Computed values

At the r2SCAN+rVV10 level, Cu3KSe2 (space group C2/m, no. 12) shows a ΔH_f of -0.48 eV/atom.
According to r2SCAN+rVV10, Hg2SiTe4 (space group I-4) has a ΔH_f of -0.15 eV/atom.
According to r²SCAN, CsSbF6 (space group R-3) has a ΔH_f of -2.80 eV/atom.
At the r2SCAN+rVV10 level, La2TeI2 (space group R-3m, no. 166) shows a ΔH_f of -1.73 eV/atom.
According to r²SCAN, KIn5S8 (space group C2/m) has a ΔH_f of -0.88 eV/atom.
According to r²SCAN, RuReB2 (space group Imm2, no. 44) has a ΔH_f of -0.30 eV/atom.
According to r²SCAN, RhMgSrH6 (space group F-43m, no. 216) has a ΔH_f of -0.40 eV/atom.
At the r²SCAN level, SrBaNH (space group R3m, no. 160) shows a ΔH_f of -0.67 eV/atom.
According to HSE, Ca3AsN (space group Pnma, no. 62) has a ΔH_f of -1.15 eV/atom.
At the r2SCAN+rVV10 level, BeZnTe2 (space group R3m, no. 160) shows a ΔH_f of -0.47 eV/atom.
When AgTlSe (phase not stated) is measured, the formation enthalpy is -74.3 kJ/mol (298 K, EMF). According to r2SCAN+rVV10, AgTlSe (space group P4/nmm, no. 129) has a ΔH_f of -0.30 eV/atom.
At the vdW-DF3-opt2 level, Ag3Cs5Cl4 (space group P-3m1, no. 164) (no spin) shows a ΔH_f of -1.42 eV/atom.